Within harmonic transition-state theory on r²SCAN+rVV10//rev-vdW-DF2, the reaction HCOOH* → HCOO* + H* on Ru(10-15) precovered with 1.2 dmbd per nm² (1.69 nm² cell, dmbd: 2,3-dimethylbutadiene) (remark: the same calculation in rev-vdW-DF2 missed its lab check on clean surfaces' barriers) is found to have a log10 kb (s⁻¹ per site, unit coverages) at 300 °C of -2.6.
Within harmonic transition-state theory on rev-vdW-DF2, the reaction Ir(EtCp)(chd)* + O* → Ir(chd)* + cyclo[C(CH2CH3)(O)CHCHCHCH]* on Ir(100) (chd: 1,3-cyclohexadiene) (remark: this method missed its lab check on barriers; DFT didn't follow the whole path) is found to have a log10 kb (s⁻¹ per site, unit coverages) at 300 °C of -19.2.
Ni(CH₃N(CH₃)CH₂C(CH₃)O)* → Ni* + CH₃N(CH₃)CH₂C(CH₃)O* on the Al-terminated Ni₂Al₃(101̄1) surface was studied in harmonic transition-state theory on r²SCAN+rVV10//rev-vdW-DF2 (remark: the same calculation in rev-vdW-DF2 missed its lab check on barriers; the saddle has no imaginary mode on a rigid slab; a lower minimum than the products' lies just after the saddle; an earlier saddle may be higher), where its log10 kb (s⁻¹ per site, unit coverages) at 300 °C equals 3.8.
the reaction Rh(Me-amd)(CO)* → Rh(Me-amd)* + CO* on Si-terminated MnP-type RhSi(011) (axes b < a < c) precovered with 15.2 Si per nm² (1.58 nm² cell, Me-amd: N,N'-dimethylacetamidinate) was studied in harmonic transition-state theory on RPBE//rev-vdW-DF2 (remark: the surface itself rearranges; the barrier may be far too high, as the path may not begin at the reactant's lowest pose), where its log10 kb (s⁻¹ per site, unit coverages) at 300 °C equals 12.4.
Within harmonic transition-state theory on RPBE//rev-vdW-DF2, the reaction Ni(iPr-amd)2* → Ni(iPr-amd)* + iPr-amd* on Al-terminated NiAl(100) (iPr-amd: N,N'-diisopropylacetamidinate) (remark: the path may rise further; only an estimate, as no saddle converged) is found to have a log10 kb (s⁻¹ per site, unit coverages) at 300 °C of -29.9 and a log10 of the reactive sticking coefficient at 300 °C of -17.4.
Within harmonic transition-state theory on RPBE//rev-vdW-DF2, the elementary step Al(C₂H₅)₃* + RuCl₂(CO)₃* → Al(C₂H₅)₃Cl* + RuCl(CO)₃* on Al/Ru-terminated RuAl(110) (remark: a bond is so stretched that an adsorbate may be little more than its pieces; the barrier may be too low, as DFT didn't follow the whole path) is found to have a log10 kb (s⁻¹ per site, unit coverages) at 300 °C of 4.7.
SiBrI₃(ads) → SiI₃(ads) + Br(ads) on clean Si-terminated ZrSi₂(021), axes c < a < b was studied in harmonic transition-state theory on RPBE//rev-vdW-DF2 (remark: the surface itself rearranges; only an estimate, as no saddle converged), where its log10 kb (s⁻¹ per site, unit coverages) at 300 °C equals -5.3 and its log10 of the reactive sticking coefficient at 300 °C equals -14.6.
Within harmonic transition-state theory on rev-vdW-DF2, the reaction Ni(iPr-dad)* → Ni(CH3CH(CH3)NCHCHNC(CH3)CH3)* + H* on Ni/Si-terminated NiSi(010) (axes b < a < c) (iPr-dad: 1,4-diisopropyl-1,4-diazabutadiene) (remark: this method missed its lab check on barriers) is found to have a log10 kb (s⁻¹ per site, unit coverages) at 300 °C of 5.9.